Calculated properties

At the HSE06 on r2SCAN geometries level, a Zn atom (bonded to 4 O; 3.70 Å from the defect) at an O vacancy holding two H (charge +2; as one H on metal and a hydroxyl; the missing O was bonded to 2 In and 1 Zn; nearest metals In at 2.0 Å, Zn at 2.5 Å, Zn at 2.8 Å, Zn at 3.7 Å and Ga at 4.0 Å) in amorphous InGaZnO4 of low density (4.75 g/cm³) (remark: such values missed their lab check; a learned potential made the glass; includes a lasting rearrangement of the glass) shows a ⁶⁷Zn C_Q of -17.8 MHz.